DFT results

Task: estimate the DFT (r2SCAN) result for TaAl<sub>3</sub> (I4/mmm) (D022 structure, in tension along [110], other stresses relaxed).
Answer: distance between the Ta-Al neighbours that the load stretches most (at 12.5% tensile strain) 3.049 Å, distance between the Ta-Al neighbours that the load stretches most (at 15% tensile strain) 3.117 Å, distance between the Ta-Al neighbours that the load stretches most (at 17.5% tensile strain) 3.185 Å, distance between the Ta-Al neighbours that the load stretches most (at 20% tensile strain) 3.252 Å and distance between the Ta-Al neighbours that the load stretches most (at 22.5% tensile strain) 3.320 Å